[r2SCAN meta-GGA] antiperovskite Ca₃SnO, +1.5% biaxial strain parallel to (110) (remark: without LO-TO splitting): maximum zone-center phonon frequency (no LO-TO splitting) = 291 cm-1